[PBEsol] MgBi2TiO6 (space group R-3, #148): lowest optical phonon at the zone centre (negative if imaginary) = 54.27 cm⁻¹
[PBEsol] AlSb: bulk modulus = 50 GPa; vs lab value: bulk modulus = 58 GPa (zincblende)
[rev-vdW-DF2] TiPdTe4 (space group P-3m1, #164): volume = 26 Å³ per atom
[PW91] TeMoO6 (space group P4mm, #99) (remark: doubtful: the gap is so narrow that the bands may be inverted): hole mass (harmonic mean over directions) = 1.542 m_e
[PBEsol+D3] ordered Ga0.75Al0.25As (space group P3m1, #156): volume = 23 Å³ per atom
[MACE-MPA-0 (machine-learned potential)] CrAsS4, isolated sheet, +2.25% in-plane biaxial strain (remark: not the ground state): energy relative to the unstrained cell = 7.234 meV/atom, mean in-plane stress, positive in tension = 1.413 N/m
[PET-OMAD-S (machine-learned potential)] In4GaAs3N8 (space group P3m1, #156): lowest optical phonon at the zone centre (negative if imaginary) = 33.68 cm⁻¹
[SevenNet-l3i5 (machine-learned potential)] ordered Ge0.25Si0.75O2 (space group C2/m, #12), [001] axis strained uniaxially by +2%: volume = 8 Å³ per atom
[PBE+U] Pd2CoF6 (space group P42/mnm, #136): volume = 14 Å³ per atom
[LDA] Sc2SeTe2 (space group R3m): electron effective mass = 0.44 electron masses
[PBE] Sc3GaGe (space group Pm-3m, #221) (remark: without LO-TO splitting): highest zone-center phonon = 373 cm⁻¹
[HSE06@PBE] SrSnN2 (space group P4/nmm), at 20 GPa: computed smallest direct gap = 2.247 eV
[PBE] Mg4Hg3O7 (space group R-3m, #166): computed band gap = 0.0 eV
[MACE-MPA-0 (machine-learned potential)] HfTi2CN2 (space group I4mm, #107): volume = 11 Å³ per atom
[optB86b-vdW] NaGaSeTe (space group P4mm, #99) (remark: doubtful): density of states within about 0.2 eV of the Fermi level = 0.397 states/eV per atom
[EAM (force field)] MoCoAl10 (space group R-3, #148) (remark: doubtful: it relaxed to a cell whose proportions differ from the given one's by over 8%; without LO-TO splitting): highest zone-center phonon = 298 cm⁻¹